Crystal & Symmetry & System & Theory & Remark & Result \\
\hline
bixbyite In$_{2}$O$_{3}$ & No. 206 & Te$_\text{O}$ center, charge +1, spin 1/2, about C1 symmetry, nucleus: In with 5 O at 2.08 to 2.28 Å and 1 Te at 3.06 Å, 3.06 Å from the atom with the most spin & HSE06 hybrid DFT & this charge is never the stable one; the isotropic part lacks core polarization & smallest-magnitude principal value of the ¹¹⁵In hyperfine tensor 531 MHz; A(¹¹⁵In) principal value (second largest in magnitude) 533 MHz; largest-magnitude principal component of the indium-115 hyperfine interaction 607 MHz \\
4H-SiC & P63mc & Au on Si's site, 4H polytype, charge 0, spin 3/2, on the hexagonal site of Si, about C3v symmetry, nucleus: C with 4 Si at 1.87 to 1.89 Å, 4.77 Å from the atom with the most spin, mean of 6 alike & DD-PBE0 on HSE06 geometries & - & isotropic ¹³C hyperfine coupling constant 4.53 MHz; anisotropic ¹³C HFC A$_{aniso}$ (A∥ = A$_{iso}$ + 2A_aniso) 1.58 MHz; atomic spin population (Voronoi partitioning) 0.041 electrons \\
hydroxylated anatase TiO2(001), with 4.7 terminal OH per nm² & - & Al atom (in C2H6Al; bonded to 2 C, and to 2 O of the surface) of the adsorbed product of the step O-H* + AlMe3 → O-AlMe2* + CH4, coverage 0.78 per nm² & r²SCAN ΔSCF on r²SCAN+rVV10 geometries & not checked against measurements; the real surface's full reconstruction is left out; the product may have lower forms & Al 2p3/2 binding energy shift relative to Al bonded to 3 C in gas-phase trimethylaluminum -1.21 eV; ΔE$_{IS}$(Al 2p3/2) relative to Al bonded to 3 C in gaseous AlMe3 0.15 eV; ΔE$_{FS}$, final-state Al 2p3/2 shift relative to Al with 3 C neighbours in free trimethylaluminium -1.36 eV \\
free-standing (101) slab of nonpolar orthorhombic (Pbcn) Hf$_{0.5}$Zr$_{0.5}$O$_{2}$ with 8 cation layers & - & indexed using lattice parameters 4.9, 5.7 and 5.2 Å, alternating planes of hafnium and zirconium, uptake of 3 H$_{2}$O per 41 Å² cell on each face & PBEsol on r²SCAN+rVV10 geometries & not checked against measurements; sensitive to the arrangement of H & absolute electrostatic potential energy difference between the vacuum regions on either side of the slab 0.00 eV \\
wurtzite AlN & - & nearest-neighbor V$_\text{N}$–Be$_\text{Al}$ pair, charge state -1, Cs symmetry & RPBE at r²SCAN's lattice & - & average Be–N bond length over 3 bonds to the defect Be 1.714 Å \\
(001) surface of SnF$_{4}$ & - & reaction Sn* + F* + Zn(C2H5)2(g) → Sn(C2H5)* + ZnF(C2H5)(g) at a top Sn atom (originally bonded to 6 F), 1.65 nm² supercell & RPBE//r²SCAN+rVV10 & not checked against measurements & ligand-uptake reaction energy -1.05 eV \\
Al(C2H5)2(dmap) adsorbed on Al/Cu-terminated η2-CuAl(001) (axes b < c < a) & - & dmap: 1-dimethylamino-2-propoxide & rev-vdW-DF2 & this method missed its lab check & adsorption energy ΔE$_{ads}$ (exothermic negative) -2.11 eV; energy of formation from Al(s), CH$_{4}$(g), H$_{2}$O(g), NH$_{3}$(g) and H$_{2}$(g) 3.68 eV \\
gas-phase dissociative ionization e⁻ + SbMe2(OSiMe3) → SbMe2⁺ + OSiMe3 + 2 e⁻ & - & - & B2GP-PLYP-D3(BJ)//ωB97X-D3(BJ) & not checked against measurements & thermochemical threshold E$_{th}$(0 K) 11.29 eV \\
a-GaZnO (Ga:Zn = 2:1) & - & Ga atom (neighbours O at 1.85, 1.87, 1.91 and 2.20 Å; nearest metal Ga at 2.82 Å; 4.17 Å from the defect) at an O vacancy holding one H (charge 0; as H on metal; the missing O was bonded to 2 Ga and 1 Zn; nearest metals Ga at 1.6 Å, Zn at 1.8 Å, Ga at 3.0 Å, Zn at 3.3 Å and Ga at 3.4 Å) & r2SCAN meta-GGA & not checked against measurements; a learned potential made the glass; this method's Ga and In couplings were 30 to 70% too small in two measured radicals; the isotropic part lacks core polarization; this form is never the stable one in HSE06 & isotropic average Tr(A)/3 of the ⁶⁹Ga hyperfine tensor 820 MHz; principal value of A(⁶⁹Ga) with the smallest magnitude 782 MHz; ⁶⁹Ga hyperfine tensor eigenvalue of second-largest magnitude 784 MHz; ⁶⁹Ga hyperfine principal value (largest in magnitude) 893 MHz \\
CuCl(110) & - & reaction Cu* + Cl* + 2 SMe2(g) → Cu vacancy + CuCl(SMe2)2(g) at a top Cu atom (originally bonded to 3 Cl), 1.60 nm² cell & r²SCAN+rVV10 & not checked against measurements; the whole slab distorted, so it may not be the real surface & ΔE$_{rxn}$ per atom removed (overall reaction) 0.24 eV \\
scission of surface-bound CHCHCCCH into surface-bound C$_{2}$H$_{2}$ and CHCC on the Co/Si termination of CoSi$_{2}$(110) & - & - & r²SCAN+rVV10//rev-vdW-DF2 & the same calculation in rev-vdW-DF2 missed its lab check; the surface itself rearranges & reaction barrier measured from the adsorbed reactant 1.37 eV \\
beta-Ga$_{2}$O$_{3}$ & - & nearest-neighbor Mg$_\text{Ga}$–Fe$_\text{Ga}$ pair, charge -1, spin 5/2, on the Ga site with 6 O at a mean 2.00 Å and the Ga site with 6 O at a mean 2.00 Å, about C1 symmetry, nucleus: O with 2 Ga at 1.83 to 1.93 Å and 1 Fe at 1.99 Å, 1.99 Å from the atom with the most spin & HSE06 hybrid DFT & - & isotropic hyperfine parameter a for ¹⁷O -13.0 MHz; uniaxial hyperfine constant b of the oxygen-17 nucleus (A∥ = a + 2b) -2.49 MHz; nuclear quadrupole coupling constant of ¹⁷O 4.40 MHz; EFG asymmetry parameter η 0.76; atomic spin population (Voronoi partitioning) 0.116 electrons; l = 0 projected spin population in the atom's PAW sphere 0.008 electrons \\
PtAl$_{2}$ & No. 225 & B trapped at a vacancy of Pt, relative to the defect-free crystal, B adjacent to 8 Al, B$_{2}$H$_{6}$ as B source and H$_{2}$ as by-product, pure Pt as reservoir for the removed Pt & PBEsol on rescaled r²SCAN geometries & not checked against measurements & heat of solution without zero-point correction 2.63 eV; solution energy with zero-point vibrational energy (ZPVE) evaluated at the r2SCAN level 2.27 eV \\
gas-phase ligand exchange NiCl2 + Si(CH3)3(N(CH3)2) → Ni(N(CH3)2)Cl + SiCl(CH3)3 & - & - & ωB97M-V//ωB97X-D3(BJ) & - & Eckart κ(T) for the highest transition state at T = 100 °C 1; Eckart κ(T) for the highest transition state at T = 200 °C 1; Eckart κ(T) for the highest transition state at T = 300 °C 1; Eckart κ(T) for the highest transition state at T = 400 °C 1 \\
the reaction CH3C(CH2)(CH3)N* → CH3C(CH2)CH3* + N* on Mo(110) precovered with 23.2 B per nm² & - & 1.12 nm² cell & optB88-vdW//rev-vdW-DF2 & not checked against measurements & reaction energy for separately adsorbed reactants and products -0.28 eV \\
isolated Zr adatom on siloxane-terminated α-quartz SiO$_{2}$(0001) & - & - & r²SCAN+rVV10 & - & d$_{TS}$(ad–O), shortest, lowest-barrier hop 2.61 Å; adatom z coordinate at the saddle point of the easiest hop, with the clean surface's topmost atom at z = 0 2.49 Å; Bader charge at the saddle point for the most favorable hop 0.15 e; absolute Hirshfeld spin moment of the adatom at the saddle point of the easiest hop 3.63 μ_B \\